{"compound": "Ba(AsF₆)(BF₄)", "space_group": "Pnma", "method": "r2SCAN + SOC", "hole-band spin splitting [meV]": 0.00, "valence-band spin-splitting strength αv [eV Å]": 0.00, "spin splitting of the conduction band [meV]": 0.00, "spin-splitting coefficient αCB [eV Å]": 0.00}
{"compound": "Lu₂GeO₅", "space_group": "C2/c", "method": "r²SCAN", "electron band mass [m0]": 0.43}
{"compound": "Mg2VBr6", "space_group": "P-31m", "method": "r2SCAN+U+rVV10", "electron DOS mass mde [m0]": 12, "effective density of states at the conduction band edge at 300 K [cm⁻³]": 1.1e+21, "energy of the next same-spin conduction band above the lowest conduction band [eV]": 0.00, "effective mass of holes [m0]": 11, "mh* (DOS) [m0]": 9.7, "effective density of states in the valence band at 300 K [cm⁻³]": 7.6e+20}
{"compound": "BaB2S4", "space_group": "Cc", "method": "HSE06", "computed band gap [eV]": 3.7}
{"compound": "LaPtZnAl₂", "space_group": "P4/nmm", "method": "r²SCAN", "Zn quadrupolar coupling constant CQ (absolute value) [MHz]": 14.0, "position of the highest-frequency peak in the zinc NQR spectrum [MHz]": 4.20}
{"compound": "YScZr₂P₄", "space_group": "P2/m", "method": "r²SCAN", "Y 4d electron count per atom (filled states)": 2.2, "Sc 3d electron count per atom (filled states)": 1.8, "occupied Sc 3d band centre relative to EF [eV]": -3.07, "Zr 4d electron count per atom (filled states)": 3.0, "P 3p electron count per atom (filled states)": 3.9, "occupied P 3p band centre relative to EF [eV]": -3.57}
{"compound": "CsCrV2O7", "space_group": "P2/c", "method": "r2SCAN+U", "effective density of states in the valence band at 300 K [cm⁻³]": 1.4e+21, "ΔE to next VB (same spin) [eV]": 0.00, "absolute energy difference between the majority- and minority-spin VBMs [eV]": 1.08}
{"compound": "MnNi₁₄Cu", "space_group": "P4/mmm", "method": "r²SCAN", "zz component of the Mn electric-field-gradient tensor in its principal axis system [×10²¹ V/m²]": -0.29, "asymmetry parameter of the electric field gradient at Mn": 0.00, "Mn quadrupolar coupling constant CQ (absolute value) [MHz]": 2.30, "position of the highest-frequency peak in the manganese NQR spectrum [MHz]": 0.689, "zz component of the Cu electric-field-gradient tensor in its principal axis system [×10²¹ V/m²]": 0.52, "asymmetry parameter of the electric field gradient at Cu": 0.00}
{"compound": "Mg₄AuGa", "space_group": "P4/mmm", "method": "r²SCAN", "compression modulus [GPa]": 52}
{"compound": "antiperovskite Sc₃SnC", "method": "r²SCAN", "unscreened plasma energy of the conduction electrons [eV]": 2.99, "energy of the lowest-lying plasmon [eV]": 0.65, "interband absorption edge [eV]": 0.90, "transparency window width above the plasmon energy [eV]": 0.25, "αs (opaque sample) [%]": 55, "visible light transmittance of a 10 nm film [%]": 27}
{"compound": "BiAuTe", "space_group": "P3m1", "method": "r2SCAN+rVV10", "reflectivity (450 nm) [%]": 80, "reflectivity (550 nm) [%]": 81, "reflectivity (633 nm) [%]": 82, "reflectivity (650 nm) [%]": 82}
{"compound": "Mg3Ga", "space_group": "P63/mmc", "method": "r²SCAN", "real dielectric function ε1(633 nm)": -24, "ε2 at 633 nm": 30}